DFT results

Within HSE06+D3, BiSbSe4 (P-1, no. 2) is found to have a computed band gap of 1.21 eV. ordered K0.25Na0.75H (Pm-3m, no. 221) was studied in r²SCAN+D3(BJ), where its computed band gap equals 3.51 eV. The (0001) surface of TaW2Mo2 (R-3m) (13.7 Å film) was studied in HISS, where its computed band gap equals 0.00 eV. A freestanding sheet of AlSiTe (R-3m, no. 166) (thickness 1 layer) was studied in HISS+SOC, where its computed band gap equals 2.34 eV. Experiment gives Cu2HgGeS4 (high-temperature orthorhombic, Pmn21) a band gap of 1.6 eV. Within r²SCAN+D3(BJ), Cu2HgGeS4 (Fmm2, no. 42) is found to have a computed band gap of 0.33 eV. Within hybrid DFT (HSE06), a (001) slab of Fe-Cu compound FeCu8 (I4/mmm, no. 139) (film thickness 5.3 Å) (remark: not the ground state) is found to have a computed band gap of 0.00 eV. Within hybrid DFT (HSE06), a (11-20) slab of La-Sc compound La2Sc3 (R-3m, no. 166) (film thickness 5.1 Å) is found to have a computed band gap of 0.00 eV. Within DFT (r2SCAN), magnesium zinc silver fluoride (Mg3ZnAg2F10) (Cm, no. 8) is found to have a computed band gap of 2.50 eV. A film, in (11-20) orientation, of tungsten carbide (W2C) (film thickness ~10 Å) was studied in hybrid DFT (HSE06), where its computed band gap equals 0.00 eV. Experiment gives bulk CaCl2 (Pnnm) a band gap of 10.5 eV (single crystal, XPS and quantum yield). the tetragonal CaCl2 (101) surface (film thickness 6.9 Å) was studied in r²SCAN+D3(BJ), where its computed band gap equals 5.83 eV. Within hybrid DFT (HSE06), vanadium niobium oxide (VNbO4) (P2/c, no. 13) is found to have a computed band gap of 2.43 eV. Measurements on HfS2 (P-3m1) find a band gap of 1.9 eV. Within r²SCAN+D3(BJ), hafnium sulfide (HfS2) (Cmc21, no. 36) is found to have a computed band gap of 1.45 eV. Within DFT-PBEsol, LiNaPb2BrCl5 (P1, no. 1) is found to have a computed band gap of 3.55 eV. A (11-20) slab of Pd-Ni-Au-In compound PdNiAuIn2 (P3m1, no. 156) (film thickness 8.7 Å) was studied in SCAN+rVV10, where its computed band gap equals 0.00 eV. As measured, Ni3P (I-4) has a band gap of 0 eV (a metal, no gap). Within hybrid DFT (HSE06), nickel phosphide (Ni3P) (Cmcm, no. 63) is found to have a computed band gap of 0.00 eV. KMnSbI6 (P312) was studied in PBEsol+DMFT, where its computed band gap equals 3.00 eV. A film, in (0001) orientation, of manganese gallium silicide (Mn2Ga2Si) (slab thickness of about 10 Å, indexed in the ordered cell, Ga atoms nearest the surface replaced with Al) was studied in DFT (r2SCAN), where its computed band gap equals 0.00 eV. Within hybrid DFT (HSE06), the Zr-Ta-Ir compound ZrTaIr2 (P4/mmm, no. 123) is found to have a computed band gap of 0.00 eV. A (010) slab of W-Rh-Pt compound WRhPt (Imm2, no. 44) (film thickness 9.7 Å) was studied in HSE12s, where its computed band gap equals 0.00 eV. A (001) slab of barium indium germanide (BaIn4Ge2) (P42/mnm, no. 136) (film thickness 6.7 Å) was studied in DFT-PBEsol, where its computed band gap equals 0.00 eV. the Zn2GaNO2 (100) surface (Cmc21, no. 36) (film thickness 14.4 Å) was studied in HISS, where its computed band gap equals 3.59 eV. ordered VSe0.75S1.25 (Cm, no. 8) was studied in OFR2, where its computed band gap equals 0.00 eV. Within PBEsol+D3(BJ), a (010) film of Ag3O4 (about 9 Å thick, with S for the outermost O) is found to have a computed band gap of 0.00 eV. A (110) slab of Ba-Sr-In compound BaSrIn (F-43m, no. 216) (film thickness 8.6 Å) was studied in HSE03, where its computed band gap equals 0.00 eV.